When the reaction Pt(CH3)2(cod)(g) + 29 H2O2(g) → Pt(s) + 10 CO2(g) + 38 H2O(g) (cod: 1,5-cyclooctadiene) is calculated with ωB97M-V with measured sublimation enthalpies (remark: this method missed its lab check), the ΔHr at 298 K is -95.53 eV.
We ran CCSD(T) with measured sublimation enthalpies on W(C₆H₆)₂(g) + 6 (CH₃)₂NNH₂(g) → W(s) + 6 CH₃NCH₂(g) + 6 HCN(g) + 6 CH₄(g) and found that its ΔHr at 298 K is -0.73 eV.
When the reaction NiCp(NO)(g) + 2 SiH3CH3(g) → NiSi2(s) + CpH(g) + 3/2 H2(g) + NO(g) + 2 CH4(g) is calculated with CCSD(T) with measured sublimation enthalpies and rev-vdW-DF2's formation energy of the solid, the ΔHr at 298 K is -1.17 eV.
We ran ωB97M(2) with measured sublimation enthalpies and rev-vdW-DF2's formation energy of the solid on the reaction Ta(N(CH3)2)5(g) + 31/9 [Al(CH3)2Cl]2(g) + 2 H2(g) → Al3Ta(s) + 4/9 Al(CH3)3(g) + 31/9 Al(CH3)Cl2(g) + 5 CH3NCH2(g) + 9 CH4(g) (remark: the same calculation in ωB97M-V missed its lab check) and found that its ΔHr at 298 K is 5.41 eV.
We ran ωB97M-V with measured sublimation enthalpies and rev-vdW-DF2's formation energy of the solid on the reaction Ti(N(CH3)2)3Cp(g) + SiCl4(g) → TiSi(s) + 4 C2H4(g) + 3 HCN(g) + 4 HCl(g) (remark: this method missed its lab check) and found that its ΔHr at 298 K is 9.04 eV.
We ran CCSD(T) with measured sublimation enthalpies and rev-vdW-DF2's formation energy of the solid on the reaction 5 Ti(CH3)2Cp2(g) + 9 SiH2Cl2(g) → Ti5Si3(s) + 10 CpH(g) + 6 SiHCl3(g) + 10/3 CH3CH2CH3(g) + 8/3 H2(g) and found that its ΔHr at 298 K is 0.86 eV.
When the reaction 5 MoH2Cp2(g) + 9 SiH2Cl2(g) → Mo5Si3(s) + 10 CpH(g) + 6 SiHCl3(g) + 6 H2(g) is calculated with ωB97M(2) with measured sublimation enthalpies and rev-vdW-DF2's formation energy of the solid (remark: the same calculation in ωB97M-V missed its lab check), the ΔHr at 298 K is -2.47 eV.
When the reaction 1/3 [CuCl]3(g) + 1/6 (CH3)3CNH2(g) → Cu(s) + 1/6 CH3CCH(g) + 1/6 HCN(g) + HCl(g) is calculated with CCSD(T) with measured sublimation enthalpies, the ΔHr at 298 K is 0.87 eV.
When the reaction Ru(C6H6)(chd)(g) + AlH(CH3)2(g) → RuAl(s) + 2 C6H6(g) + 1/2 H2(g) + 2 CH4(g) (chd: 1,3-cyclohexadiene) is calculated with ωB97M(2) with measured sublimation enthalpies and rev-vdW-DF2's formation energy of the solid (remark: the same calculation in ωB97M-V missed its lab check), the ΔHr at 298 K is -3.29 eV.
We ran CCSD(T) with measured sublimation enthalpies and rev-vdW-DF2's formation energy of the solid on the reaction NiCp(NO)(g) + 5/2 [AlH(CH3)2]2(g) → NiAl(s) + AlCp(g) + 3 Al(CH3)3(g) + HCHO(g) + 3 H2(g) + 1/2 N2(g) and found that its ΔHr at 298 K is -0.07 eV.
When the reaction NiCp(NO)(g) + 11/2 O2(g) → Ni(s) + 5 CO2(g) + 3/2 H2(g) + NO(g) + H2O(g) is calculated with CCSD(T) with measured sublimation enthalpies, the ΔHr at 298 K is -23.31 eV.
When the reaction IrCp(CO)2(g) + 5/2 NH3(g) → Ir(s) + 5/2 C2H4(g) + 2 CO(g) + 5/4 H2(g) + 5/4 N2(g) is calculated with CCSD(T) with measured sublimation enthalpies, the ΔHr at 298 K is 2.10 eV.
When the reaction Co(Me-amd)2(g) + 8/3 O3(g) → Co(s) + 4 CO2(g) + 4 HCN(g) + 7 H2(g) (Me-amd: N,N'-dimethylacetamidinate) is calculated with ωB97M-V with measured sublimation enthalpies (remark: this method missed its lab check), the ΔHr at 298 K is -16.53 eV.
When the reaction Cu(hfac)(vtms)(g) + [AlCl3]2(g) + 2 H2(g) → CuAl(s) + Al(hfac)Cl2(g) + vtms(g) + 4 HCl(g) (hfac: hexafluoroacetylacetonate, vtms: vinyltrimethylsilane, SiC5H12) is calculated with ωB97M(2) with measured sublimation enthalpies and rev-vdW-DF2's formation energy of the solid (remark: the same calculation in ωB97M-V missed its lab check), the ΔHr at 298 K is 3.29 eV.
We ran ωB97M-V with measured sublimation enthalpies and rev-vdW-DF2's formation energy of the solid on the reaction of Ni(CO)₄(g) with 9 AlH(CH₃)₂(g) to give NiAl₃(s), 6 Al(CH₃)₃(g), 4 CO(g) and 9/2 H₂(g) (remark: this method missed its lab check) and found that its ΔHr at 298 K is -4.56 eV.
We ran CCSD(T) with measured sublimation enthalpies and rev-vdW-DF2's formation energy of the solid on the reaction W(CO)6(g) + 2 SiH3N(CH3)2(g) → WSi2(s) + 2 HN(CH3)2(g) + 6 CO(g) + 2 H2(g) and found that its ΔHr at 298 K is 1.90 eV.
When the reaction Ru(Me-amd)2(CO)2(g) + 1/2 O2(g) → Ru(s) + 2 CH3NC(CH3)NCH2(g) + 2 CO(g) + H2O(g) (Me-amd: N,N'-dimethylacetamidinate) is calculated with CCSD(T) with measured sublimation enthalpies, the ΔHr at 298 K is 0.99 eV.
We ran ωB97M(2) with measured sublimation enthalpies and rev-vdW-DF2's formation energy of the solid on the reaction 2 CoCp(CO)2(g) + 1/2 Si2Cl6(g) + 5/2 H2(g) → Co2Si(s) + 2 CpH(g) + 4 CO(g) + 3 HCl(g) (remark: the same calculation in ωB97M-V missed its lab check) and found that its ΔHr at 298 K is 6.68 eV.
When the reaction Mo(PhMe)2(g) + 6 H2(g) → Mo(s) + 7 C2H4(g) is calculated with CCSD(T) with measured sublimation enthalpies, the ΔHr at 298 K is 1.12 eV.
We ran ωB97M-V with measured sublimation enthalpies and rev-vdW-DF2's formation energy of the solid on the reaction Co(acac)2(g) + 2 SiH2I2(g) → CoSi2(s) + 3/2 CH3CCC(CH3)O(g) + 5/2 CO(g) + 5/2 H2(g) + 4 HI(g) (acac: acetylacetonate) (remark: this method missed its lab check) and found that its ΔHr at 298 K is 6.46 eV.
When the reaction Rh(C2H4)2(acac)(g) + 16 H2O(g) → Rh(s) + 9 CO2(g) + 47/2 H2(g) (acac: acetylacetonate) is calculated with ωB97M-V with measured sublimation enthalpies (remark: this method missed its lab check), the ΔHr at 298 K is 6.31 eV.
When Ti(N(CH₃)₂)4 + 2 SiH₃N(CH₃)₂ → TiSi₂ + 4 HN(CH₃)₂ + 2 CH₃NCH₂ + 2 H₂, with TiSi₂ as the solid and all other species gaseous is calculated with ωB97M(2) with measured sublimation enthalpies and rev-vdW-DF2's formation energy of the solid (remark: the same calculation in ωB97M-V missed its lab check), the ΔHr at 298 K is 2.25 eV.
We ran CCSD(T) with measured sublimation enthalpies and rev-vdW-DF2's formation energy of the solid on the reaction Sc(MeCp)3(g) + 9/4 [AlH(CH3)2]2(g) → Al3Sc(s) + 3/2 Al(CH3)3(g) + 3 cyclo[C(CH2)CHCHCHCH](g) + 3/2 H2(g) + 9/2 CH4(g) and found that its ΔHr at 298 K is 4.15 eV.
When the reaction Mo(C6H6)2(g) + 2 SiH2I2(g) → MoSi2(s) + 6 C2H2(g) + 2 H2(g) + 4 I(g) is calculated with ωB97M(2) with measured sublimation enthalpies and rev-vdW-DF2's formation energy of the solid (remark: the same calculation in ωB97M-V missed its lab check), the ΔHr at 298 K is 16.88 eV.